Simulation summary

According to DFT (PBEsol), a neutral Ag-site vacancy (V_Ag) in AgAu₂ (space group Cmcm, #63) (36-atom simulation cell) has a DOS within ~0.4 eV of E_F of 0.278 states/eV per atom. At the DFT (r2SCAN) level, GeP₂PbPt₁₀ (space group I4/mmm, #139) shows an average volume per atom of 16 Å^3/atom. According to MN15-L, NaAg3HfS4 (space group P-43m) has a calculated width of the largest electronic gap close to E_F of 1.548 eV and a calculated highest occupied to lowest unoccupied eigenvalue gap of 1.548 eV. According to DFT (r2SCAN), a Bi dopant on a Se site (Bi_Se) (next to 3 In and 1 Mg) in In₄MgMnSe₈ (space group R3m, #160) (sublattice concentration 1/16) (remark: not the ground state) has a length of lattice vector a of 8.037 Å, a lattice parameter c of 19.83 Å, an average distance from the dopant site to its 4 nearest neighbors of 2.937 Å and a volume change per atom of 2.122 %. At the GW (G₀W₀@r2SCAN) level, a Ba dopant on a Sr site (Ba_Sr) in H₂O₂Sr (space group Pnma, #62) (sublattice concentration 1/8) shows a calculated width of the largest electronic gap close to E_F of 6.594 eV and a calculated highest occupied to lowest unoccupied eigenvalue gap of 6.594 eV. According to PBEsol+DMFT, a Cr dopant on a Mn site (Cr_Mn) in GaMnNi₆ (space group P4/mmm, #123) (sublattice concentration 1/4) has a largest screened d-shell local moment in the paramagnetic phase of 3.355 Bohr magnetons and a largest instantaneous d-shell moment m_inst of 3.559 Bohr magnetons. According to DFT (PBEsol), the (001) surface of Zn2ZrF8 (space group C2/m) (8.5 Å film) has a surface energy γ of 0.1 J m⁻². At the DFT (PBEsol) level, a (11-20)-oriented CoNi₂Pd surface (space group R3m, #160) (5.1 Å thick film) shows a net magnetization of 0.9 Bohr magnetons per atom. At the hybrid DFT (HSE06) level, a (11-20)-oriented LaO₆PtSb surface (space group P312, #149) (10.5 Å thick film) shows a valence band maximum below the vacuum level of 6.9 eV. At the DFT (PBEsol) level, a P dopant on a N site (P_N) (next to 3 Ta and 3 Ti) in N₅TaTi₂W₂ (space group P3m1, #156) (sublattice concentration 1/20) shows a DOS within ~0.4 eV of E_F of 0.418 states/eV per atom. At the PBEsol+DMFT level, a Ca dopant on a vanadium site (Ca_V) in B2 RuV (space group Pm-3m, #221) (dopant: Ca, 25%) shows a largest screened d-shell local moment in the paramagnetic phase of 0.318 Bohr magnetons and a largest instantaneous d-shell moment m_inst of 1.889 Bohr magnetons. According to PET-MAD-S 1.6 (machine-learned potential), MoNb₈ (space group I4/mmm, #139) has a VRH shear modulus G of 20.89 GPa, a Young's modulus E in the Hill approximation of 59.07 GPa, a second-order elastic constant C11 of 162.3 GPa, a second-order elastic constant C12 of 91.42 GPa, a second-order elastic constant C13 of 88.01 GPa and a second-order elastic constant C33 of 170.3 GPa.